Formula	Case	Functional	Remark	Oxygen-17 quadrupolar coupling C_Q [MHz]
low-density non-crystalline InGaZnO4 (mass density 4.75 g/cm³)	O atom (bonded to 1 In, 1 Ga and 1 Zn; 2.65 Å from the defect) at an O vacancy (charge 0; the missing O was bonded to 1 In, 1 Ga and 1 Zn; nearest metals In at 1.6 Å, Ga at 1.7 Å, Zn at 1.8 Å, In at 3.7 Å and Zn at 4.0 Å)	HSE06 on r²SCAN geometries	such values missed their lab check; a learned potential made the glass	5.65